LC-ωPBE-D3(BJ)/SMD//B3LYP-D4 gives the aqueous cleavage of the Si-H bond of SiH(NH2)2-H (a cluster model of hydrogen-rich nitride or polysilazane) by OH⁻ (3 further explicit waters, etchant at 1 mol/L, associative path) (remark: this method missed its lab check; the change with temperature is unreliable) a log10 of the Eyring rate per bond in s⁻¹ (80 °C, 1 mol/L of etchant) of 1.9.

HSE06 on r2SCAN geometries gives As substituting for P at the In core of a 30° Shockley partial in InP (indium phosphide) (space group F-43m) (Burgers vector 1/6⟨112⟩, line along ⟨110⟩, glide plane (111), core structure: glide set, with its core atoms paired along the line, one defect per 16.7 Å of line) (remark: the same calculation in r2SCAN missed its lab check in Si) a binding energy to the dislocation (positive if they attract, Fermi level 0.83 eV above the valence band) of 0.13 eV and a binding energy to the dislocation (positive if they attract, Fermi level 1.33 eV above the valence band) of 0.11 eV.

RPBE//rev-vdW-DF2 predicts that N2O* → NO* + N* on Ru(0001) with 3.1 Me-amd per nm² (1.59 nm² cell, Me-amd: N,N'-dimethylacetamidinate) (remark: the clean surface's cell may differ in width; the top lies below the separated reactants or products) has an energy of the transition state less that on the clean surface, both relative to the gas of 0.55 eV.

DFT-LDA gives a ZrSSe/SnSe2 van der Waals bilayer sliding from AbC AcB to AbC BaC stacking, upper ZrSSe layer with S facing SnSe2, Se facing vacuum and Zr in between (atomic planes listed from the bottom, A/B/C for anions, layers strained to share one in-plane unit cell) (remark: not checked against measurements; the LDA lacks long-range dispersion) an interlayer binding energy (in AbC BaC stacking) of 12.07 meV/Å².

r2SCAN+rVV10 gives a hydroxylated tetragonal SrTiO3(001) surface with SrO termination in reconstructed form, carrying OH that bridge two Sr and lattice OH, after 3.3 HCl per nm² have adsorbed (1.21 nm² supercell) (remark: a rebuilt layer, which a real surface needn't reach; from a provisional projection) a mean ICOHP of the intact back bonds to Sr before the modification (surface O bonded to 1 H of the added atoms) of -1.12 eV and a mean ICOHP of the intact back bonds to Sr after the modification (surface O bonded to 1 H of the added atoms) of -0.75 eV.

rev-vdW-DF2 predicts that an ordered monolayer of the phosphonic acid C12H27O3P (R-PO(OH)2 → RPO3H* + ½ H2, R = dodecyl) on clean Cu(110) (2-molecule cell, 3.19 molecules/nm²) (remark: this kind of calculation missed its lab check; such changes were mostly too negative; a thicker slab binds a little more weakly) has a change in work function on coating of -1.14 eV.

HISS gives an O vacancy near the a-Al2O3/monolayer-MoS2 interface (1.5 Å inside amorphous Al2O3 from interface 1, site coordinated by 3 Al, Fermi level at the valence band maximum of single-layer MoS2, relative to O2 molecules) (remark: one site in one model; includes a wider rearrangement of the stack; not converged with the cell's size; a lower structure may be missing; not checked against measurements) a formation energy (charge +2) of 0.29 eV.

rev-vdW-DF2 predicts that *CH3OH → *CH3O + *H on Ir(111) predosed with chlorine to 7.8 atoms nm⁻² (supercell area of 1.03 nm²) (remark: this method missed its lab check on clean surfaces' barriers; the layer rearranges into a higher form than its reference, and a lower one may exist; the search may have missed a lower arrangement of the layer) has an activation barrier from the adsorbed reactant of 1.40 eV, a reverse activation barrier from the separately adsorbed products of 0.39 eV, an energy of the transition state relative to the gas-phase reactant of 0.80 eV and an energy of the transition state less that on the clean surface, both relative to the gas of 0.80 eV.